Formula	Symmetry	Case	Method	Remark	Isotropic ²⁹Si hyperfine coupling a [MHz]	Axial ²⁹Si hyperfine coupling b (A∥ = a + 2b) [MHz]
alpha-quartz SiO$_{2}$	#154	Ga–N complex (Ga$_{Si}$–N$_{O}$), charge +1, spin 1/2, about C1 symmetry, nucleus: Si with 4 O at 1.58 to 1.73 Å, 2.83 Å from the atom with the most spin	DD-PBE0 on HSE06 geometries	the isotropic part lacks core polarization	8.98	-0.48
HfSiO4	I41/amd	Si on Hf's site, charge +1, spin 1/2, about C1 symmetry, nucleus: Si with 4 O at 1.57 to 1.67 Å, 1.67 Å from the atom with the most spin	HSE06	a lower, rearranged state exists; the isotropic part lacks core polarization	28.7	-0.85